First-principles data

compound  symmetry  case  functional  remark  bond-stretching force constant k between Si and its nearest O neighbor [eV/Å²]  k_stretch(Si–O) for the 2nd–4th closest O atoms to Si [eV/Å²]
beta-Ga2O3  C2/m  interstitial Si, charge +4  GGA-PBEsol  rough, as a distortion around the defect is nearly unstable  23.1  18.7